Crystal, Space group, experimental value, Method, K0 [GPa]
AgSn2Sb3, Cc, -, DFT-r2SCAN, 44
orthorhombic BaUO4, Pbcm, -, DFT-r2SCAN, 100
monoclinic FePO4·H2O, C2/c, -, r2SCAN+U, 74
thiospinel NiRh2S4, -, -, DFT-r2SCAN, 103
orthorhombic Sm3Mg4Ga4, Immm, -, DFT-r2SCAN, 61
orthorhombic Si2S3, Pnma, -, r2SCAN+rVV10, 28
Fe2Co3, I4/mmm, -, DFT-r2SCAN, 202
zincblende InSb, -, bulk modulus 47 GPa (zincblende), r2SCAN+rVV10, 46
monoclinic Ta2Ni9Cu, C2/m, -, DFT-r2SCAN, 227
orthorhombic Cu2HgSiTe2Se2, Fmm2, -, r2SCAN+rVV10, 61
Heusler Pd2HfIn, -, -, DFT-r2SCAN, 161
Ag5Au4Zn2, P-1, -, DFT-r2SCAN, 122